Calculations on the reaction Al(EtCp)* → Al* + (EtCp)* on Al/Ru-terminated RuAl(110) with rev-vdW-DF2 (remark: the barrier may be too low, as DFT didn't follow the whole path; DFT didn't follow the whole path) yield a r(Al···C) of the scissile bond in the transition structure of 2.70 Å, a magnitude of the imaginary frequency at the transition state in the rigid-slab approximation of 54 1/cm, a net adsorbate charge at the transition state from Bader analysis of 0.61 e and an E_ZPE(TS) − E_ZPE(IS) of -0.09 eV.
Calculations on the surface step Al(CH₃)I₂* → AlI₂* + CH₃* on Al-terminated ZrAl₃(110) with the D0₂₃ structure with rev-vdW-DF2 yield a r(Al···C) of the scissile bond in the transition structure of 2.52 Å, a magnitude of the imaginary frequency at the transition state in the rigid-slab approximation of 99 1/cm, a net adsorbate charge at the transition state from Bader analysis of -1.30 e and an E_ZPE(TS) − E_ZPE(IS) of -0.02 eV.